montroydite (mercury oxide), -2.4% strain applied along the [010] axis by r2SCAN+D3(BJ) → d$_{max}$ from O to its first coordination shell 2.069 Å, strain averaged over the two transverse directions 0.559 %
La1 Ni1 Si1 [I4$_1$md, #109] by HSE06 → formation energy from the elements -0.8 eV/atom